{"formula": "WSi2", "sg": "I4/mmm", "case": "0.2 at.% excess Si", "xc": "RPBE + dilute-defect thermodynamics", "remark": "the same calculation in r2SCAN missed its lab check on diffusion in compounds; a lower path may exist; may not be converged with the cell's size", "Ea = E_f + Em for diffusion along [001] mediated by Si antisite-vacancy pairs at 300 °C, effective value [eV]": 6.96, "Ea = E_f + Em for diffusion along [001] mediated by W antisite-vacancy pairs at 300 °C, effective value [eV]": 11.34, "total effective activation energy along c for diffusion by vacancy pairs (divacancies) at 300 °C, formation plus migration [eV]": 7.51, "effective activation energy of W interstitial diffusion along the c axis at 300 °C (formation + migration) [eV]": 13.32}